Simulation summary

We ran detailed balance with unit sticking on optB88-vdW//rev-vdW-DF2 on C6H6 adsorbed on Cu(111) (remark: the same calculation in rev-vdW-DF2 missed its lab check on binding energies) and found that its log10 of the desorption rate constant in s⁻¹ at 200 °C is 8.4, its log10 of the desorption rate constant in s⁻¹ at 300 °C is 9.4 and its log10 of the desorption rate constant in s⁻¹ at 400 °C is 10.2.
We ran detailed balance with unit sticking on r2SCAN+rVV10//rev-vdW-DF2 on single-atom Cl adsorbate on the W(110) facet (remark: the same calculation in rev-vdW-DF2 missed its lab check on binding energies) and found that its log10 of the desorption rate constant in s⁻¹ at 200 °C is -32.3, its log10 of the desorption rate constant in s⁻¹ at 300 °C is -24.2 and its log10 of the desorption rate constant in s⁻¹ at 400 °C is -18.4.